Compound & Case & Theory & Remark & Carbon-13 contact hyperfine coupling [MHz] & Anisotropic ¹³C HFC A_aniso (A∥ = A_iso + 2A_aniso) [MHz] \\
\hline
beta-silicon carbide & N substituting for C complexed with a Si-site vacancy, 3C polytype, charge 0, spin 3/2, about C3v symmetry, nucleus: C with 4 Si at 1.88 to 1.90 Å, 2.91 Å from the atom with the most spin, mean of 3 alike & r²SCAN on HSE06 geometries & a state with opposed spins is lower; not HSE06's ground state; in a test radical the isotropic part was over 25% off the all-electron value & 7.16 & 1.75 \\